DFT results

[r²SCAN] Y2AlB2 [Cmmm]: ħω_p = 3.60 eV, Fermi velocity v_F (rms) = 5.00 ×10⁵ m/s, ρ_0λ product = 20.6 ×10⁻¹⁶ Ω m², ħω_p,min = 2.94 eV, maximum plasma energy ħω_p = 4.37 eV, electrical resistivity times electron mean free path (ρ·λ) for transport along the best axis = 14.3 ×10⁻¹⁶ Ω m²
[r²SCAN] Al2AgPdLa [P4/nmm, no. 129]: resistivity–mean free path product along the worst axis = 25.7 ×10⁻¹⁶ Ω m²
[r2SCAN+rVV10] NbCs3Cl7 [P4/mbm, no. 127]: occupation n_5p per Cs atom = 6.0, occupied Cs 5p band center relative to the valence band maximum = -8.13 eV, occupation n_4d per Nb atom = 3.5, occupation n_3p per Cl atom = 5.5, occupied Cl 3p band center relative to the valence band maximum = -3.54 eV
[r²SCAN] Ag5Se2F2 [C2/m, no. 12]: ⟨q_Bader⟩(Ag) = 0.48 e, ⟨q_Bader⟩(Se) = -0.43 e, ⟨q_Bader⟩(F) = -0.76 e
[r2SCAN+U+rVV10 shifted to the HSE06 gap] MnCa3I8 [R-3m, no. 166]: ordinary-ray index of refraction at a wavelength of 589 nm = 2.05, n (E ∥ c, λ = 589 nm) = 2.02
[r2SCAN+U] HfNiF6 [Fm-3m, no. 225]: mean Ni spin magnetic moment including the spin polarization it induces = 2 μ_B
[r²SCAN] Ti8Sn4ON3 [P-3m1]: spectral width of the indefinite-permittivity range = 0.00 eV, average imaginary part of the interband relative permittivity (800–2500 nm) = 34
[r2SCAN+rVV10 shifted to the HSE06 gap] C18H26MgN8O10S2 [P-1, no. 2]: refractive index at 589 nm at 46° to the c axis = 1.53, refractive index n at 43° from [010] (λ = 589 nm) = 1.83, refractive index at 589 nm at 50° to the c axis = 1.88